First-principles data

Compound & Symmetry & Case & Functional & Remark & Volume [Å³ per atom] \\
\hline
tetragonal CaMg3Au4 & P4/mmm & - & BEEF-vdW & - & 20.2 \\
B2 TiCo & Pm-3m & +3% biaxial strain in the (110) plane & DFT-PBEsol & - & 13.1 \\
HgZnSe2 & I-42d & at 4.5 GPa & Stillinger-Weber (force field) & - & 23.6 \\
tetragonal In3GaSb4 & P-4m2 & - & DFT (LDA) & - & 32.2 \\
BaAgBiTe3 & P21/m & - & DFT-PBEsol & - & 33.3 \\
monoclinic InAlTe2 & Cm & - & GAM & doubtful: it relaxed to a cell whose proportions differ from the given one's by over 8% & 39.2 \\
monoclinic Li2LaRhO4 & P2/m & - & DFT-PBEsol & - & 11.4 \\
Pb2AlTaO6 & Fm-3m & - & DFT-HSE06 & - & 12.0 \\
orthorhombic SnSi3 & Imm2 & uniaxial [001] strain of -0.8% & mBEEF & - & 23.0 \\
rhombohedral Au2SnSb & R-3m & - & DFT-HSE06 & - & 23.1 \\
orthorhombic PtSbTe & Pmn2_1 & - & AM05 & - & 24.4 \\
trigonal In3PSb2 & P3m1 & - & PET-MAD-S 1.6 (machine-learned potential) & - & 31.7 \\